Simulation summary

1. V at an Ta site in a-Ni50Ta50, unweighted average over sites: PBEsol on r2SCAN geometries (remark: the same calculation in r2SCAN missed its lab check; a learned potential made the glass; only 2 sites gave a value; sites were chosen for an easy hop of the host's atom) activation energy offset from tantalum self-diffusion by vacancy hopping (migration energy difference minus vacancy binding energy) 0.59 eV